Y6CaTe8 (Fm-3m, No. 225) by r²SCAN+rVV10 => total magnetic moment per atom 0.0 μB/atom
Bi12O20As (I23, No. 197) by r2SCAN meta-GGA => E_f -1.3 eV per atom
Hg5TeSe4 (P3m1) by r²SCAN+rVV10 => cell volume per atom 30 Å³ per atom
rock-salt HfN (Fm-3m) by r2SCAN meta-GGA => shear modulus 164 GPa, elastic modulus (E) 413 GPa [experiment: shear modulus = 202 GPa (cubic), Young's modulus = 530 GPa (fcc)]
Ni7Zn2Ga3 (Fmmm) by r2SCAN meta-GGA => E_f -0.3 eV per atom
V2MnBaLi2O8 (10-12) (P-3, No. 147) by r²SCAN+U => specific surface energy 0.8 J/m^2
CoHoSi2 (100) (Cmcm, No. 63), no spin by r2SCAN meta-GGA => specific surface energy 1.8 J/m^2
Hg2Sr5 (C2/c, No. 15) by r²SCAN, from the optical spectrum => free-carrier plasma frequency ω_p 1.91 eV
D019 Fe3Sn (P63/mmc) by G0W0@PBEsol => τ_e at 2 eV (G₀W₀, PBEsol starting point) 2.5 fs, electron λ_inel (2 eV, G₀W₀ on PBEsol) 0.9 nm, electron λ_inel (5 eV, G₀W₀ on PBEsol) 1.0 nm, inelastic lifetime τ of 2 eV holes from PBEsol-based G0W0 3.3 fs, hole λ_inel (2 eV, G₀W₀ on PBEsol) 0.4 nm, ratio of majority-spin to minority-spin electron inelastic mean free paths at 2 eV (G0W0 on PBEsol) 10.8
CdBaSbH (P4/nmm, No. 129) by r²SCAN+rVV10 => total magnetic moment per atom 0.0 μB/atom
Ni2Gd2O5 (Cc, No. 9) by r²SCAN+U => magnetization 0.00 T, energy of the lowest non-ferromagnetic order relative to the ferromagnetic state -22 meV per magnetic atom
NiCo2Ge2 (211) (Pmma, No. 51) by r2SCAN meta-GGA => specific surface energy 1.8 J/m^2
Co12Mn5Y2 (R-3m, No. 166) by r2SCAN meta-GGA => density 7.52 g/cm³, E_hull (compound itself excluded from the hull) 112 meV per atom, E_coh 4.30 eV per atom, density of states at the Fermi energy 0.41 per eV per atom
PbCl2-type thorium disulfide by optB86b-vdW => E_f -2.1 eV per atom [experiment: formation enthalpy = -627 kJ/mol (orthorhombic)]
Ni3InSnSe2 (R-3m) by r²SCAN+rVV10 => shear modulus 41 GPa, elastic modulus (E) 107 GPa
α-ThSi2-type LaSi2 (I41/amd) by r2SCAN meta-GGA => upshift of the highest-wavenumber Raman line at 1% compressive linear strain 14.2 1/cm
Zn2Cu15Sr2 (R-3m, No. 166) by r²SCAN, for the best-conducting or the mean polarisation (remark: above a zero of ε1 at 7.11 eV that is too damped to count) => first plasmon energy E_p (best-conducting or mean polarisation) 10.00 eV
CdSnAsP (Cc), (20-1) surface by r2SCAN meta-GGA => specific surface energy 0.6 J/m^2
alpha-MnMoO4 (C2/m) by derived from Berry phases for the Born charges (r²SCAN+U) => largest principal Born effective charge of Mo 4.53 e
SnGaCuSe4 (I-4, No. 82) by perturbation theory (r²SCAN) => AMSET input high-frequency relative permittivity 9.0
MgCa2Li4Ge2N6 (C2/m, No. 12) by r2SCAN meta-GGA => compression modulus 103 GPa
Ti2Cu (I4/mmm) by phonons alone in r²SCAN, at 300 K => electron MFP at 300 K (r²SCAN, incl. SOC correction if any) 7.2 nm, resistivity due to phonon scattering at 300 K, calculated with the r2SCAN functional and any correction for spin-orbit interaction 26.83 μΩ cm
Y2Pt2O7 (Fd-3m) by HSE06 hybrid DFT => cell volume per atom 12 Å³ per atom
TiOSe (P2_13, No. 198) by r2SCAN meta-GGA => κ_ph,a (300 K, r2SCAN BTE) 7.84 W m⁻¹ K⁻¹, lattice thermal conductivity along the b axis at 300 K (BTE, r2SCAN) 7.84 W m⁻¹ K⁻¹, lattice thermal conductivity along [001] at 300 K obtained by solving the BTE with r2SCAN force constants 7.84 W m⁻¹ K⁻¹, cutoff MFP giving half of the total lattice thermal conductivity at 300 K by the BTE with the r2SCAN meta-GGA 44.8 nm, average LTC at 300 K excluding isotope scattering, from r2SCAN Boltzmann transport calculations 7.95 W m⁻¹ K⁻¹, four-phonon scattering fraction for heat-carrying modes at 300 K from the Boltzmann transport equation with r2SCAN 2.7 %
BaAs2P (C2/m) by ensemble Monte Carlo (on r²SCAN's valleys corrected by HSE06) (remark: with couplings borrowed from higher states) => drift velocity of electrons in an electric field of 100 kV/cm 0.70 10⁷ cm/s
InTi2C (P6_3/mmc, No. 194) by r2SCAN meta-GGA => width of the photon-energy range with indefinite permittivity 0.00 eV, C*_ab 5, CIE L* 77, a* (CIE 1976 L*a*b*) -1, CIELAB b* 5, lowest plasma energy E_p over electric-field directions 1.83 eV
MoMn3O6 (R-3, No. 148) by r²SCAN+U => E_f -2.0 eV per atom
Cu4BaAs3 (101) (P4/mmm, No. 123) by r2SCAN meta-GGA => E_vac − E_F 4.3 eV
Sn2Te5 (C2/m, No. 12) by r²SCAN with the gap of HSE06, with independent particles => optical constant k of the film at 365 nm 3.13, thin-film refractive index (n) at λ = 365 nm 2.68
Li3Bi2(BO3)3 (P21/c) by r²SCANh => E_f -2.1 eV per atom
AlNi2Ho2 (Immm, No. 71) by Meep, on r²SCAN => WGP extinction ratio at λ = 193 nm 15.4 dB, transmittance of the wire-grid polarizer at 193 nm 26 %
Re3Ni4 (I4/mmm), (001) surface, no spin by r2SCAN meta-GGA => E_vac − E_F 4.4 eV